Calculated properties

Crystal; Space group; Case; Method; Remark; Result
MoSi2; I4/mmm; Y on Mo's site, rich limits set by the pure elements or spontaneous vacancies, ignoring other compounds; RPBE on r²SCAN geometries; "not checked against measurements; may not be converged with the cell's size"; "heat of solution of bulk yttrium at the Mo-rich limit 3.37 eV; heat of solution of bulk yttrium at the Si-rich limit 1.99 eV"
HfO2(001) (monoclinic, clean surface); -; C atom (bonded to H and 2 C) of intact adsorbed hexafluoroacetylacetone (enol), coverage 0.95 per nm²; HSE06 ΔSCF on r²SCAN+rVV10 geometries; "not checked against measurements; the surface is metastable, as it has a lower form; at best metastable, as a reacted form is lower; a bond of the surface opens"; C 1s XPS chemical shift with respect to gaseous hfacH (C bonded to H and 2 C) -1.35 eV